DFT results

Crystal	Space group	Method	Result
Fe2P3O10Cl	No. 31	r2SCAN	mass density 2.90 g/cm^3; ΔE vs. competing phases 25 meV/atom; cohesive energy (E_coh) 5.12 eV atom⁻¹
BaNiO2	No. 63	r2SCAN+U	mass density 6.03 g/cm^3
RuTeS	No. 14	r2SCAN+rVV10	mass density 7.61 g/cm^3; ΔE vs. competing phases 83 meV/atom; cohesive energy (E_coh) 4.58 eV atom⁻¹
Cs2Ag3ZrF12	No. 5	r2SCAN	mass density 4.29 g/cm^3; ΔE vs. competing phases 41 meV/atom; cohesive energy (E_coh) 3.93 eV atom⁻¹
Ca2CuSe3	No. 36	r2SCAN	mass density 4.41 g/cm^3; ΔE vs. competing phases 30 meV/atom; cohesive energy (E_coh) 4.20 eV atom⁻¹; Fermi-level density of states 0.22 per eV per atom
InBS3	No. 169	r2SCAN+rVV10	mass density 3.55 g/cm^3; ΔE vs. competing phases 47 meV/atom; cohesive energy (E_coh) 4.21 eV atom⁻¹
Zr2PtSb4	Cmcm	r2SCAN+rVV10	mass density 9.03 g/cm^3; ΔE vs. competing phases 100 meV/atom; cohesive energy (E_coh) 4.83 eV atom⁻¹; Fermi-level density of states 0.43 per eV per atom
Cu5Se3	No. 164	r2SCAN+rVV10	mass density 6.79 g/cm^3; ΔE vs. competing phases 38 meV/atom; cohesive energy (E_coh) 3.73 eV atom⁻¹; Fermi-level density of states 0.47 per eV per atom
VO(PO4)	No. 63	r2SCAN	mass density 2.98 g/cm^3; ΔE vs. competing phases 73 meV/atom; cohesive energy (E_coh) 5.54 eV atom⁻¹
CoInO2(TeO3)	No. 14	r2SCAN+U+rVV10	mass density 6.45 g/cm^3; ΔE vs. competing phases 128 meV/atom
HoNiPb5	No. 25	r2SCAN	mass density 11.02 g/cm^3; ΔE vs. competing phases 34 meV/atom; Fermi-level density of states 0.74 per eV per atom
Co3ZrO5	No. 29	r2SCAN+U	mass density 5.53 g/cm^3; ΔE vs. competing phases 26 meV/atom
BiSbCl8	No. 14	rev-vdW-DF2	mass density 3.44 g/cm^3; ΔE vs. competing phases 23 meV/atom
InZr3N5	P63mc	r2SCAN	mass density 6.15 g/cm^3; ΔE vs. competing phases 77 meV/atom; cohesive energy (E_coh) 6.17 eV atom⁻¹
CoNi2Ge2	Pmma	r2SCAN	mass density 8.66 g/cm^3; ΔE vs. competing phases 16 meV/atom; cohesive energy (E_coh) 4.55 eV atom⁻¹; Fermi-level density of states 0.51 per eV per atom
Ni2TeS2	No. 123	r2SCAN+rVV10	mass density 5.53 g/cm^3; ΔE vs. competing phases 272 meV/atom; cohesive energy (E_coh) 3.85 eV atom⁻¹; Fermi-level density of states 0.67 per eV per atom